Calculated properties

Calculations on monoclinic Ba5Se2S2Te (Cm) with PET-OMAD-S (machine-learned potential) yield a Hill-averaged shear modulus GH of 20.87 GPa, an E_VRH of 53.02 GPa, a highest Gamma-point phonon wavenumber of the calculated cell of 186.1 cm⁻¹, a mixing energy relative to Ba5Se4Te and Ba5S4Te in the I4/m structure of 3.020 meV per atom, a Hill-averaged Poisson ratio of 0.270 and an aggregate compressional wave velocity VP of 3.685 km s⁻¹.
Calculations on tetragonal ScNi2Cu4 (I4/mmm) with PET-OMat-S (machine-learned potential) yield a Hill-averaged shear modulus GH of 46.96 GPa, an E_VRH of 126.5 GPa, a C11 of 186.1 GPa, a C12 of 138.6 GPa, a C13 of 85.73 GPa and a C33 of 251.0 GPa.